Calculated properties

tricarbonyl(1,3-cyclohexadiene)ruthenium adsorbed on bare W(110), molecularly adsorbed at 0.88 per nm²; vdW-DF2 (remark: partly dissociated, with a bond stretched by over 18%); shortest Ru-W bond length between adsorbate and surface: 2.65 Å